First-principles data

crystal; space group; case; theory; frequency at 50% cumulative lattice thermal conductivity for 100 nm grains [1/cm]; frequency at 90% cumulative lattice thermal conductivity for 100 nm grains [1/cm]
Ba3Fe2TiO9; P63mc; at 600 K; r2SCAN+U; 64; 277
ordered Ba0.5Ca0.5Te; R-3m; at 300 K; r2SCAN+rVV10; 54; 94
Ba2Nb2O7; Cmc21; at 600 K; r2SCAN; 95; 384
PdGeS; Pca21; at 600 K; r2SCAN; 76; 131
Y3InO6; Cmc21; at 600 K; r2SCAN; 82; 284
BiScIrO6; P-31c; at 300 K; r2SCAN; 62; 328
VSe4; C2/c; at 600 K; r2SCAN+rVV10; 41; 85
Na8HfSb4; Fd-3m; at 300 K; r2SCAN+rVV10; 29; 85
Y3Cu3Sb4; I-43d; at 300 K; r2SCAN; 56; 142
MnAl2TeO8; Cmmm; at 300 K; r2SCAN+U; 170; 401
BaLaGa3O7; Cmm2; at 300 K; r2SCAN; 58; 351
BeCdGe2As4; I-4; at 300 K; r2SCAN; 59; 140
BaSrMgAs2; Cmc21; at 300 K; r2SCAN+rVV10; 48; 113
Zn2CoTeO6; C2/c; at 600 K; r2SCAN+U; 66; 156
Cs2HgO2; I4/mmm; at 300 K; r2SCAN+rVV10; 38; 93
Sc2TeO6; P321; at 300 K; r2SCAN; 81; 229